First-principles data

1. Zn4Si in I4/m, #87: r²SCAN theoretical energy gap 0.00 eV
2. Sc2GeN in P63/mmc: GGA-PBEsol (remark: without LO-TO splitting) highest phonon wavenumber at q = 0 (without LO–TO splitting) 488 1/cm
3. PdAl2Se4 in P-42m: mBEEF electronic DOS in a window of about ±0.2 eV centered on the Fermi energy 0.694 states/eV per atom
4. Mg2Cd3S4Se in R3m, #160, +0.75% biaxial strain parallel to (10-10): GGA-PBEsol frequency of the lowest Γ-point optical mode (negative values denote imaginary frequencies) 26.54 1/cm
5. YMgPt2Sb2 in P-4m2: LDA (VWN) electronic DOS in a window of about ±0.4 eV centered on the Fermi energy 0.336 states/eV per atom
6. CaPtLi2 in P4/mmm, #123, constrained to the CaPtAu2 lattice: rev-vdW-DF2 electronic DOS in a window of about ±0.2 eV centered on the Fermi energy 0.337 states/eV per atom
7. CsK2BiO4 in I-42m, at 5 GPa: vdW-DF3-opt2 theoretical energy gap 1.79 eV
8. InAlPAs in Cc, #9: PET-OMat-S (machine-learned potential) ΔHf -0.39 eV per atom